amorphous InGaZnO4 of low density (5.24 g/cm³), O atom (bonded to 2 Ga; 2.86 Å from the defect) at an O vacancy holding one H (charge +1; as H on metal; the missing O was bonded to 1 In, 1 Ga and 1 Zn; nearest metals Zn at 1.8 Å, In at 2.0 Å, Ga at 2.8 Å, Zn at 3.0 Å and Zn at 3.3 Å) / LAK on r2SCAN geometries (remark: such values missed their lab check; a learned potential made the glass; the structure isn't a minimum in HSE06) / nuclear quadrupole coupling constant C_Q of ¹⁷O: 4.65 MHz